Simulation summary

- amorphous HfO₂ with a surface OH density of 6.7 nm⁻², In atom (bonded to 3 Cl, and to 2 O of the surface) of intact adsorbed InCl3, coverage 0.84 per nm²: r²SCAN on r²SCAN+rVV10 geometries (remark: one small patch, and a learned potential made the glass) ground-state QTAIM charge of In 1.79 e, QTAIM charge of In in the presence of the core hole, including the hole's charge 2.19 e, ΔN_Bader of the adsorbate (core-hole state minus ground state, overestimates charge transfer) 0.26
- α-cristobalite SiO₂(101) with 4.9 Q3 silanols (single Si-OH) per nm², reaction O-V(NMe2)3* → O-V(NMe2)(NMeCH2)* + HNMe2 (hydrogen transfer between ligands; following O-H* + V(NMe2)4 → O-V(NMe2)3* + HNMe2; the grafted V is bonded to one O of the surface), 1.63 nm² cell: transition-state theory on rev-vdW-DF2//r²SCAN+rVV10 (remark: not checked against measurements; the reference surface isn't in its lowest form) log₁₀ of the first-order rate constant for crossing the barrier from the start of the path, in s⁻¹, at 100 °C -7.6, log₁₀ of the first-order rate constant for crossing the barrier from the start of the path, in s⁻¹, at 200 °C -3.3, log₁₀ of the first-order rate constant for crossing the barrier from the start of the path, in s⁻¹, at 300 °C -0.5, log₁₀ of the first-order rate constant for crossing the barrier from the start of the path, in s⁻¹, at 400 °C 1.4